DFT results

compound	symmetry	method	remark	result
CaPtIn5	P4/mmm	r2SCAN+SOC	-	density of states within about 0.2 eV of the Fermi level 0.324 states/eV per atom
RuCu3	Pm-3m	DFT-LDA	doubtful	density of states within about 0.2 eV of the Fermi level 0.888 states/eV per atom; mean Fermi velocity 2.785 10⁵ m/s